Within a mean-field microkinetic model on optB88-vdW//rev-vdW-DF2 (worse than guessing on published processes), Cu growth on Cu(111) by thermal ALD with alternating pulses of Cu(acac)2 and N<sub>2</sub>O (doses: 10 Pa for 2 s then 100 Pa for 10 s, with 5 s purges, acac: acetylacetonate) (remark: this model missed its lab check; the precursor already loosens a ligand as it lands; the model has no sink for the precursor's carbon, so any that stays limits growth; saturation is unsure, as dense layers rebuild the surface; self-limited growth) is found to have a net Cu atom uptake per ALD cycle at 300 °C of 5.2 atoms/nm².
Within r2SCAN on r2SCAN+rVV10 geometries, a Cl atom (bonded to Si) of intact adsorbed SiCl4 on AlN(0001) with 3/4 ML of F (1 ML = one per top-layer Al atom) (1.00 nm⁻² coverage) (remark: the slab has an unscreened polarization field; at best metastable, as a reacted form is lower; a bond of the surface opens) is found to have a ground-state Bader charge of Cl of -0.66 e, an atoms-in-molecules (AIM) charge on Cl with the core vacancy present and its charge counted of 0.09 e and an adsorbate Bader electron gain in the core-hole state (overstates charge transfer) of 0.16.
CH3CH adsorbed on Hf/N-terminated HfN(100) was studied in r2SCAN+rVV10//rev-vdW-DF2 (remark: the same calculation in rev-vdW-DF2 missed its lab check), where its formation energy w.r.t. CH<sub>4</sub>(g) + H<sub>2</sub>(g) equals 1.72 eV.
subsurface interstitial F under the Pd(111) surface (the most weakly bound atom of an adsorbed layer of 10.1 F atoms/nm² (6 per cell), with the others left on the surface, most stable site 2.15 to 4.3 Å deep) was studied in rev-vdW-DF2 (remark: metastable, as a structure with a displaced host atom lies over 1 eV lower), where its F z-coordinate relative to the top atoms of the clean slab (positive towards vacuum) equals -3.02 Å, its shortest F–Pd distance equals 2.03 Å, its distance between F and its nearest F neighbour in the adsorbed layer equals 5.63 Å and its net charge on fluorine (Bader partitioning) equals -0.64 e.
Within rev-vdW-DF2, the band of the Si-O stretch of OH bonded to Si (mixed with the bend of OH bonded to Si; motion of the slab's own bonds; 5 modes per cell) at the reacting site before the step O-H* + Ru(EtCp)(dmpd) → O-Ru(EtCp)* + Hdmpd (dmpd = 2,4-dimethylpentadienyl) on α-cristobalite SiO<sub>2</sub>(101) surface with 4.9 single silanol groups per nm² (cell area 1.6 nm²) (remark: such values missed their lab check in r2SCAN+rVV10) is found to have an intensity-weighted harmonic frequency ΣI_iω_i/ΣI_i of 894 cm-1.
An In atom (bonded to 5 O and 1 H; to 6 O without the defect; 2.30 Å from the defect) at an O vacancy holding one H (charge +1; as H on metal; the missing O was bonded to 3 In and 1 Zn; nearest metals In at 2.2 Å, In at 2.5 Å, Zn at 2.5 Å, In at 2.5 Å and In at 3.0 Å) in amorphous In-Ga-Zn oxide (In:Ga:Zn = 1:3:6) was studied in LAK on r2SCAN geometries (remark: such values missed their lab check, which had only other elements; a learned potential made the glass; the sign means little, as η is near 1), where its ¹¹⁵In nuclear quadrupole coupling constant (C_Q) equals 186 MHz.
Within rev-vdW-DF2, C2H2 adsorbed on Co/Si-terminated CoSi2(110) (remark: this method missed its lab check on binding energies) is found to have a Gibbs free energy change on adsorption (harmonic) at 200 °C and 10 Pa of -1.34 eV, a Gibbs free energy change on adsorption (harmonic) at 300 °C and 10 Pa of -1.08 eV and a Gibbs free energy change on adsorption (harmonic) at 400 °C and 10 Pa of -0.82 eV.
A loss peak (mostly the antisymmetric deformation of CH3 bonded to N) in the infrared difference spectrum (after less before, reacting groups only, field normal to the surface, 20 cm-1 line width) of the step NMe2* + H* → HNMe2 (earlier: HNMe2 dissociates at a bond to H) on bare Rh(111) surface (cell area 1.0 nm²) was studied in r2SCAN+rVV10 (remark: such values missed their lab check in r2SCAN+rVV10; the product may have lower forms), where its harmonic frequency equals 1469 cm-1.
BH<sub>3</sub> adsorbed on I-precovered Mo(321) with 6.3 I atoms per nm² (surface cell area 1.11 nm²) was studied in rev-vdW-DF2, where its shortest B-Mo distance (adsorbate B, surface Mo) equals 2.33 Å, its shortest H-Mo distance (adsorbate H, surface Mo) equals 1.89 Å and its longest B-H bond length in the adsorbate equals 1.36 Å.
The band of the skeletal bend at Mo bonded to Cl and four O (mixed with the skeletal bend at Ga bonded to Cl and three O; one mode per cell) at the reacting site after the step MoO2Cl2 → MoO2Cl* + Cl* on clean β-Ga<sub>2</sub>O<sub>3</sub>(010) slab (cell area 1.4 nm²) was studied in rev-vdW-DF2 (remark: not checked against measurements; other bonds also changed, which the equation doesn't show; the product may have lower forms; less sure, as it couples to atoms that were held), where its infrared intensity per cell for polarization perpendicular to the surface equals 14 km/mol.
the reaction of gaseous ZrCl<sub>4</sub> with 4 SiH<sub>4</sub>(g) to give solid ZrSi<sub>2</sub>, 2 SiCl<sub>2</sub>(g) and 8 H<sub>2</sub>(g) was studied in r2SCAN+rVV10//rev-vdW-DF2 (remark: this method missed its lab check, putting depositions too far uphill), where its reaction energy without zero-point or thermal corrections equals 3.57 eV, its thermodynamic driving force as ΔG of reaction at 200 °C, each gas at 1 bar equals 0.55 eV, its thermodynamic driving force as ΔG of reaction at 300 °C, each gas at 1 bar equals -0.02 eV and its thermodynamic driving force as ΔG of reaction at 400 °C, each gas at 1 bar equals -0.60 eV.
one platinum atom adsorbed on a 1T-phase PtS<sub>2</sub> monolayer was studied in r2SCAN+rVV10, where its d<sub>min</sub>(adatom–S) at the saddle point of the lowest-energy hopping path equals 2.31 Å, its transition-state height above the clean surface's topmost atom, for the lowest-barrier hop equals 1.29 Å, its Bader charge at the saddle point for the most favorable hop equals 0.14 e and its absolute Hirshfeld spin moment of the adatom at the saddle point of the easiest hop equals 0.00 Bohr magnetons.
Within rev-vdW-DF2, interstitial F in the subsurface of Si-terminated PtSi(011) (b < a < c setting, F coverage 1.3 nm⁻², lowest-energy site ≤ 2.37 Å deep) is found to have a maximum relaxation distance of any host atom of 1.01 Å and an energy penalty for host lattice deformation of 1.17 eV.
The reaction O(surface) + 2 HF(g) → 2 F(surface) + H2O(g) on rearranged, fluorinated (-111) surface of monoclinic ZrO<sub>2</sub> with fluorine on it, after exchange of 3.0 oxygen atoms per square nanometer for 2 F each (1.33 nm² surface cell) was studied in rev-vdW-DF2//r2SCAN+rVV10 (remark: not checked against measurements; a rebuilt layer, which a real surface needn't reach), where its mean energy change of the reaction on going from 2.3 nm⁻² to this coverage equals -0.94 eV.
an N-terminated rock-salt TaN(111) barrier layer of 7 atomic planes between fcc Cu(111) leads (written from the bottom layer up, lattice-matched with 13:9:13 surface cells, strains up to 1.5%, close-packed rows misoriented by 14° at the lower interface and 14° at the upper, upper lead in the same crystal orientation as the lower) was studied in LAK + Landauer transport (remark: the same calculation in r2SCAN missed its lab check on sharp joins of pure metals; an idealized interface; a form of nearly equal energy has another resistance; a layer is distorted or partly rebuilt), where its RA equals 30.4 fΩ m², its ⟨R⟩, average electron reflection probability equals 97.1 % and its Landauer conductance divided by cross-sectional area equals 0.03193 ×10¹⁵ S/m².
Ru substituting for Al at the Σ5 (310)[001] symmetric tilt grain boundary in θ-CuAl2 (GB solute coverage = 1.1 atoms nm⁻²) was studied in r2SCAN (remark: not checked against measurements; may include another fault beside the boundary), where its E<sub>seg</sub> (best site, relative to the matching site in bulk CuAl<sub>2</sub>, negative if bound) equals -0.72 eV.
the reaction Ni(EtCp)2(g) + 5 chd(g) → Ni(s) + 2 EtCpH(g) + 5 C6H6(g) + 4 H2(g) (EtCpH: 1-ethylcyclopentadiene, chd: 1,3-cyclohexadiene) was studied in rev-vdW-DF2 (remark: this method missed its lab check, putting depositions too far uphill), where its reaction energy without zero-point or thermal corrections equals -1.85 eV, its thermodynamic driving force as ΔG of reaction at 200 °C, each gas at 1 bar equals -5.51 eV, its thermodynamic driving force as ΔG of reaction at 300 °C, each gas at 1 bar equals -6.10 eV and its thermodynamic driving force as ΔG of reaction at 400 °C, each gas at 1 bar equals -6.70 eV.
the gas-phase ligand exchange Ru(acac)2(CO)2 + AlCl3 → Ru(acac)Cl(CO)2 + Al(acac)Cl2 (acac: acetylacetonate) was studied in r2SCAN-D4//ωB97X-D3(BJ) (remark: not checked against measurements), where its relative enthalpy ΔH of the singlet TS in step 2 of 2 at 298 K (separated reactants as zero) equals -120.9 kJ mol⁻¹.
Within RPBE//rev-vdW-DF2, the cleavage of cyclo[CH(SiH<sub>3</sub>)CHCHCHCH]* to cyclo[CH(SiH<sub>2</sub>)CHCHCHCH]* + H* on HfSi(210), Si termination, with axis lengths b < c < a (remark: not checked against measurements) is found to have a ΔE<sub>r</sub> (each adsorbed species calculated separately) of 0.46 eV.
Within transition-state theory with Eckart tunneling on PBE0-D3(BJ)//ωB97X-D3(BJ), the O-transfer channel of the gas-phase RhH(CO)<sub>3</sub> + N<sub>2</sub>O reaction leading to RhH(O)(CO)<sub>3</sub> + N<sub>2</sub> (remark: the same calculation in ωB97M-V missed its lab check on rates; part of the path wasn't followed, so the barrier may be higher; a far lower saddle may exist) is found to have a log10(k<sub>∞</sub>/cm³ molecule⁻¹ s⁻¹) at 100 °C of -42.5, a log10(k<sub>∞</sub>/cm³ molecule⁻¹ s⁻¹) at 200 °C of -36.1, a log10(k<sub>∞</sub>/cm³ molecule⁻¹ s⁻¹) at 300 °C of -32.0 and a log10(k<sub>∞</sub>/cm³ molecule⁻¹ s⁻¹) at 400 °C of -29.0.
Al(CH<sub>3</sub>)<sub>2</sub>BrCl* → Al(CH<sub>3</sub>)BrCl* + CH<sub>3</sub>* on D0₂₃ ZrAl<sub>3</sub>(110) (Al-terminated) was studied in rev-vdW-DF2, where its breaking Al-C bond distance at the TS equals 2.72 Å, its TS imaginary mode frequency with a frozen slab (absolute value) equals 95 cm-1, its net charge on the adsorbate at the saddle point (Bader partitioning) equals -0.98 e and its ZPE difference between transition state and initial state equals -0.01 eV.
Within PBEsol, Cu diffusion along the coincidence interface of Ru(0001) with TiN(001) (16:11 surface unit cells, twist angle 4.3°, in-plane strain in TiN of 3.1% and -0.2%) (remark: the same calculation in r2SCAN missed its lab check; an idealized interface) is found to have a substitutional copper energy relative to the most stable copper state there of 0.00 eV and an energy of the Cu–vacancy complex on Ru sites above the most stable Cu configuration there of 0.49 eV.
C on O's site next to Sn on Hf's site in monoclinic HfO2 (P21/c) (charge +2, on the O site with 3 Hf at 2.04 to 2.14 Å) was studied in r2SCAN, where its Q_O (Bader, single atom at r = 5.4 Å from the defect centre) equals -1.33 e.
Within optB88-vdW//rev-vdW-DF2, H<sub>2</sub>O adsorbed on C<sub>2</sub>H<sub>5</sub>-precovered Ru(10-15) with 5.9 C<sub>2</sub>H<sub>5</sub> per nm² (surface cell area 1.35 nm²) (remark: the same calculation in rev-vdW-DF2 missed its lab check on clean surfaces; the layer has a lower arrangement that the search missed; the search may have missed a lower arrangement of the layer) is found to have an adsorption energy, with more negative values meaning stronger binding of -0.37 eV.